According to DFT (r2SCAN), Sn<sub>2</sub>Cs<sub>3</sub>Sb<sub>2</sub>Br (Fmmm, No. 69) has a density of 4.26 g/cm³, an energy above competing phases of 17 meV/atom and a cohesive energy of 2.70 eV/atom.